{"compound": "(10-10)-oriented β-Si3N4 with HF adsorbed on its bare surface to an areal density of 1.5 nm⁻²", "system": "1.32 nm² cell", "method": "r²SCAN+rVV10", "remark": "a rebuilt layer, which a real surface needn't reach", "valence-band maximum (VBM) of the upper half-slab on the absolute vacuum scale [eV]": -5.45, "E_CBM − E_vac for the slab's top half [eV]": -3.06}